Calculated properties

DFT (r2SCAN) predicts that LiBiGe2O6 [P4/mmm] (at 3 GPa) (remark: without LO-TO splitting) has a highest zone-center phonon of 906 cm⁻¹.